Computed values

formula  theory  remark  result
Pt(111) coating on layered boron nitride-structured BN(0001)  r²SCAN+rVV10 with HSE06 band edges  -  electron barrier 4.09 eV
Ir on c-BN(110)  r²SCAN with HSE06 band edges  this method failed its lab check  electron barrier 3.36 eV; hole barrier 2.42 eV